Simulation summary

| Compound | Symmetry | Functional | Average distance d_avg from Nb to the 5 nearest atoms [Å] |
|---|---|---|---|
| triclinic TaNb5O15 | P1, No. 1 | r2SCAN | 1.974 |